Computed values

When the L21 MgNi2Sb(100) surface (terminated by half a plane of MgSb, with 2 Ni beneath) is calculated with r2SCAN, the E_surf is 1.26 J m⁻².

When a V_O center in Ruddlesden–Popper Ba3Zr2O7 (site 2b at 0 0 0.5) is calculated with r2SCAN with HSE06 band edges (remark: further charges may be stable), the photoluminescence linewidth at 300 K for recombination of a valence-band hole with the defect in charge state +1 is 0.59 eV.

We ran r2SCAN+rVV10 with HSE06 band edges on an Al_Si center in tetragonal Cu2BeSiTe4 (I-42m) (in the growth that favours it most) and found that its charge-state 0 formation energy (E_F at the VB maximum) is 0.24 eV and its charge-state -1 formation energy (E_F at the VB maximum) is 0.27 eV.

We ran r2SCAN on a dilute As solute in tetragonal Ti3Ge (I-4) (remark: it replaces Ge) and found that its ΔH_soln (at solute saturation) is -0.10 eV and its ΔV on adding the solute is -1.8 Å³ per solute atom.

When a Ge_As center in GaAs is calculated with r2SCAN with HSE06 band edges, the (0/-1) acceptor level above the valence band is 0.12 eV and the (0/-1) acceptor level below the conduction band is 1.23 eV. Experimentally, GaAs (zincblende, F-43m) has a defect level above the valence band of 0.0404 eV (for Ge, acceptor, As site) and a defect level above the valence band of 0.0404 eV (for Ge, acceptor).

We ran r2SCAN on the fluorite-type PtSn2(110) surface (PtSn2-terminated, with PtSn2 beneath) and found that its Δz of surface Pt (positive away from the slab center) is -0.24 Å and its Δz of surface Sn (positive away from the slab center) is 0.09 Å.

When an O_Bi center in orthorhombic Sr2MgBiSb (Cmc21) (in the growth that favours it most) is calculated with r2SCAN+rVV10 with HSE06 band edges, the charge-state +1 formation energy (E_F at the VB maximum) is 1.61 eV, the charge-state 0 formation energy (E_F at the VB maximum) is 2.40 eV, the charge-state -1 formation energy (E_F at the VB maximum) is 3.57 eV, the charge-state -2 formation energy (E_F at the VB maximum) is 4.83 eV and the charge-state -3 formation energy (E_F at the VB maximum) is 6.51 eV.

We ran r2SCAN+rVV10 with HSE06 band edges on F on Se's site in Sr6SeS5 (C2/m) and found that its number of unpaired electrons (q = +1) is 0.00 and its number of unpaired electrons (q = 0) is 1.

When C on N's site in Zn2GeSiN4 (I-4) is calculated with r2SCAN with HSE06 band edges, the zero-phonon line for electron capture in charge state 0 is 2.19 eV, the E_rel (e⁻ capture at q = 0) is 0.54 eV, the mean energy of the phonons coupled to electron capture by a center of charge 0 is 71 meV, the lower bound on the Huang–Rhys factor S for electron capture in charge state 0 is 7.6, the classical electron capture barrier for charge state 0 is 1.27 eV and the peak photon energy emitted if electron capture by the 0 charge state is radiative is 1.65 eV.

When Be migration by the interstitial mechanism in SiC (3C, charge +2) is calculated with CCSD(T) embedded in RPA+ (remark: this method missed its lab check), the E_m (3D) is 2.64 eV.

We ran r2SCAN with HSE06 band edges on a V_O center in monoclinic Sr3WO6 (P21/c) (site 4e at 0.39 0.05 0.28, in the growth that favours it most) (remark: further charges may be stable; From another starting structure this defect rearranged the whole cell, so a lower form exists, its energies are upper limits, and its levels may be wrong) and found that its formation energy with the Fermi level at midgap is -0.72 eV.

When a random alloy of Sn(Se0.8705Te0.1295)2 (P-3m1) is calculated with r2SCAN+rVV10, the formation enthalpy is -0.40 eV/atom.